Simulation summary

- amorphous InGaZnO4, O atom (bonded to 1 Ga and 2 Zn; 2.86 Å from the defect) at an O vacancy holding two H (charge +2; as one H on metal and a hydroxyl; the missing O was bonded to 3 In and 1 Zn; nearest metals Zn at 1.7 Å, In at 2.2 Å, In at 2.3 Å, In at 2.5 Å and Zn at 3.0 Å): HSE06 on r2SCAN geometries (remark: such values missed their lab check; a learned potential made the glass) ¹⁷O quadrupole coupling constant (C_Q) 3.58 MHz